Computed values

We ran rev-vdW-DF2//r2SCAN+rVV10 on the reaction Cl(g) → Cl(surface) on Rh(100) surface carrying 3.5 adsorbed chlorine atoms per nm², with no termination before adsorption (surface unit cell of 1.15 nm²) (remark: r2SCAN+rVV10 missed its lab check) and found that its average reaction energy from zero to this coverage is -3.78 eV.

When an O atom (bonded to 1 Zr at 2.05 Å, 2 Hf at 2.08 to 2.20 Å and 1 La at 2.73 Å; bonded to the added La; 2.8 Å into the orthorhombic Hf0.5Zr0.5O2 from the interface) at an O vacancy with 2 La in place of Zr and Hf beside it (charge 0; 0.8 Å into the orthorhombic Hf0.5Zr0.5O2 from the interface) in a stack of orthorhombic Hf0.5Zr0.5O2(100) on amorphous SiO2 is calculated with PBEsol ΔSCF on HSE06 geometries (remark: atoms' shifts narrowly missed their lab check; one small model of the interface; the alloy is an ordered stand-in), the oxygen 1s binding-energy shift relative to the mean line inside defect-free orthorhombic Hf0.5Zr0.5O2 is -0.18 eV, the initial-state ΔEB of O 1s relative to the mean line in orthorhombic Hf0.5Zr0.5O2 without the defect is -0.23 eV and the final-state (screening) component of the O 1s binding-energy shift with respect to the mean peak position inside the orthorhombic Hf0.5Zr0.5O2 without the defect is 0.05 eV.

When Ag diffusion by exchange with a vacancy in Ni2Si (dinickel silicide) (No. 62) (Ni-substitutional, in a pair with V_Ni, axes chosen so that c > a > b) is calculated with r2SCAN, the QTAIM (Bader) net atomic charge of Ag at the saddle point is -0.29 e, the transition-state silver magnetic moment is 0 μB, the saddle-point relaxation volume is 6.7 Å3, the minimum Ag-Si distance at the transition state is 2.44 Å and the minimum Ag-Ni distance at the transition state is 2.59 Å.

When the reaction SiH3CH3* → CH3* + SiH3* on Si-terminated CoSi2(111) whose surface already holds 1.8 PF3 per nm² (1.12 nm² surface supercell) is calculated with r2SCAN+rVV10//rev-vdW-DF2 (remark: the same calculation in rev-vdW-DF2 missed its lab check on clean surfaces' barriers), the activation energy from the adsorbed reactant is 1.64 eV, the activation energy of the reverse reaction from the separately adsorbed products is 2.48 eV, the transition-state energy referenced to the vapour-phase reactant is 1.32 eV and the change in transition-state energy from the clean surface, with both energies relative to the gas is -0.06 eV.

We ran HSE06-D3(BJ)//r2SCAN+rVV10 on the reaction N-H* + ZnMe2 → N-ZnMe* + CH4 (first ligand exchange) on (0001) face of β-Si3N4 bearing 6.0 NH2 and 6.0 NH per 100 Å² (1.50 nm² surface cell) (remark: r2SCAN+rVV10 missed its lab check on barriers) and found that its activation energy Ea measured from the adsorbed state is 1.36 eV, its barrier height measured from the separated reactants is 0.73 eV, its ΔE‡_rev (adsorbed products → TS) is 1.71 eV and its overall Ea (max. rise from any state to a later state, incl. desorption) is 1.36 eV.

When the transition state for conversion of TaI5 and CH3CH2OH into Ta(CH3CH2O)I4 and HI by homogeneous vapor-phase protonolysis (on the singlet potential energy surface) is calculated with ωB97X-D3(BJ), the magnitude of the imaginary wavenumber is 896 1/cm and the Hirshfeld group charge Q of the atoms originating from the first reactant is -0.04 e.

We ran HISS on an O vacancy with added F near the interface of HfO2 on Si(001) (6.5 Å into the amorphous HfO2 from interface 1, the upper (001) face of Si against HfO2) (remark: one site in one model; a lower structure may be missing; not checked against measurements) and found that its passivation reaction energy referenced to molecular F2 (EF at Si mid-gap, negative = exothermic) is -5.83 eV and its energy of passivation by HF with elimination of 1/2 H2 (EF midway between the Si VBM and CBM, negative if exothermic) is -2.79 eV.

We ran CCSD(T)//ωB97X-D3(BJ) on the gas-phase dissociative ionization e⁻ + AlF3(PMe3) → AlF2(PMe3) + F⁺ + 2 e⁻ (remark: not checked against measurements) and found that its thermodynamic threshold energy at 0 K is 24.47 eV.

We ran HSE06 on r2SCAN geometries on an In atom (neighbours O at 2.09, 2.16, 2.16, 2.31 and 2.57 Å; nearest metal Ga at 3.18 Å; 2.05 Å from the defect) with the most spin in its sphere at an O vacancy with one H 3.6 Å away (charge 0; as H on metal; the missing O was bonded to 1 In, 1 Ga and 2 Zn; the metals nearest to the vacant site are In at 2.0 Å, In at 2.0 Å, Zn at 2.1 Å, Ga at 2.6 Å and Zn at 3.3 Å) in a-In–Ga–Zn–O with cation ratio In:Ga:Zn = 1:1:2 (remark: a learned potential made the glass; it may ionize in a larger cell; this form is never the stable one in HSE06) and found that its s-orbital spin population in the atom's PAW sphere is 0.078 electrons, its p-orbital spin population in the atom's PAW sphere is 0.041 electrons and its l = 2 spin population in the atom's PAW augmentation sphere is 0.011 electrons.

When P substituting for Al at the coincidence interface of NiAl(110) with two sheets of graphene (one solute atom per 1.04 nm², matched at 9:20 surface cells, rotated by 30°, graphene strained by 0.8% and -1.2%) is calculated with r2SCAN+rVV10 (remark: the same calculation in r2SCAN missed its lab check; an idealized interface, with no sites tried inside the graphene), the ΔW_sep per solute atom (Rice-Wang), solute on the NiAl fracture surface, negative for embrittlement is 0.03 eV and the areal change in work of separation caused by the solute (negative if embrittling), solute on the NiAl fracture surface is 0.00 J m⁻².

We ran harmonic transition-state theory on r2SCAN+rVV10//rev-vdW-DF2 on SiClI2* → SiClI* + I* on Si/Ti-terminated Ti5Si3(0001) (remark: the same calculation in rev-vdW-DF2 missed its lab check on barriers; run without spin, with rev-vdW-DF2's change with spin added; the program warned about an electronic state) and found that its log10 of the forward rate constant in s⁻¹ at 200 °C is 4.9, its log10 of the forward rate constant in s⁻¹ at 300 °C is 6.2, its log10 of the forward rate constant in s⁻¹ at 400 °C is 7.2 and its log10 of the backward rate constant in site⁻¹ s⁻¹ at 300 °C and unit coverages is -7.0.

We ran transition-state theory with Eckart tunneling on PW6B95-D3(BJ)//ωB97X-D3(BJ) on the formation of Ti(CH3CH(CH3)O)3(SiH3) and CH3CH(CH3)OH from Ti(CH3CH(CH3)O)4 and SiH4 in the gas phase (remark: not checked against measurements) and found that its log10(k∞/cm³ molecule⁻¹ s⁻¹) at 100 °C is -35.0, its log10(k∞/cm³ molecule⁻¹ s⁻¹) at 200 °C is -30.4, its log10(k∞/cm³ molecule⁻¹ s⁻¹) at 300 °C is -27.4 and its log10(k∞/cm³ molecule⁻¹ s⁻¹) at 400 °C is -25.2.